Computed values

PBEsol run on NiSi (space group Pnma), randomly placed Sn atoms on Si sites, 6.2 per 100 lattice sites, or 12% of the Si sites finished: shortest Sn–Sn distance = 2.90 Å, d_min(Sn–Si) = 2.71 Å, d_min(Sn–Ni) = 2.39 Å, shortest Si–Si distance = 2.54 Å, d_min(Si–Ni) = 2.20 Å, shortest Ni–Ni distance = 2.48 Å